compound, space group, system, theory, remark, ΔE_sub [eV]
Ag3SiF7, Cm, "Pb substituting for Ag (3-fold site), 1 in 9", MS1, doubtful: it includes the strain energy of another functional's geometry, -1.4
hexagonal TiBaO3, -, "substitutional tungsten impurity at the titanium site (site 1 of 2), 1 in every 6 substituted", vdW-DF-C09, doubtful: it includes the strain energy of another functional's geometry, 3.7
GeS, R3m, "P substituting for S, 1 in 16", MACE-MPA-0 (machine-learned potential), -, 0.7
YSc2InN, P2/m, "Ti substituting for Sc, 1 in 12", GGA-PBEsol, -, 0.8
MgSiO3 post-perovskite, "Cmcm, #63", "substitutional chromium impurity at the silicon site, 1 in every 12 substituted", r2SCAN meta-GGA, -, 2.2
wurtzite BeO, -, "substitutional phosphorus impurity at the oxygen site, 1 in every 36 substituted", r²SCAN+D3(BJ), doubtful: it includes the strain energy of another functional's geometry, 11.7
NaY2AgSe4 (sodium yttrium silver selenide), "P2/m, #10", "substitutional cobalt impurity at the silver site, 1 in every 4 substituted", HSE06 hybrid DFT, doubtful: it includes the strain energy of another functional's geometry, -0.2
RuNbO4 (ruthenium niobium oxide), "P-421m, #113", "substitutional selenium impurity at the oxygen site (next to 1 Nb and 2 Ru), 1 in every 16 substituted", HSE06 hybrid DFT, doubtful: the cell isn't fully relaxed, 3.4
SrCa3Sn4O12 (strontium calcium tin oxide), "Pm, #6", "substitutional aluminum impurity at the tin site (site 2 of 2), 1 in every 8 substituted", PET-OMat-S (machine-learned potential), -, -1.6
H-phase AlTi2C, -, "substitutional magnesium impurity at the titanium site, 1 in every 16 substituted", GGA-PBEsol, -, 2.6
Ta2MoAlN2 (tantalum molybdenum aluminum nitride), "P21/m, #11", "substitutional tungsten impurity at the tantalum site (site 1 of 2), 1 in every 8 substituted", MACE-MPA-0 (machine-learned potential), -, 1.8
B3Si, "Imma, #74", "substitutional bismuth impurity at the silicon site (site 1 of 2), 1 in every 16 substituted", r2SCAN meta-GGA, -, 2.9
Ta-Nb-Mn compound Ta2Nb2Mn, "I4/mmm, #139", "substitutional tungsten impurity at the tantalum site, 1 in every 10 substituted", r2SCAN meta-GGA, -, 0.3
AlGaTeS, "P3m1, #156", "substitutional bismuth impurity at the tellurium site, 1 in every 9 substituted", PBEsol+D3(BJ), doubtful: it includes the strain energy of another functional's geometry, 1.3
In6N2PAs3, "P1, #1", "substitutional germanium impurity at the arsenic site (site 2 of 3), 1 in every 6 substituted", vdW-DF-cx, doubtful: it includes the strain energy of another functional's geometry, 0.8
Co-Ni-Cu-Al compound CoNiCu3Al5, "P4mm, #99", "substitutional cadmium impurity at the aluminum site (site 5 of 5), 1 in every 20 substituted", r2SCAN meta-GGA, -, 1.2